Simulation summary

crystal  space group  method  volume [Å³ per atom]
Ir₂TaGa  #139  DFT (r2SCAN)  15
CdMn₁₂Al₇Si₁₁O₄₄(AsO₄)  #1  r2SCAN+U  10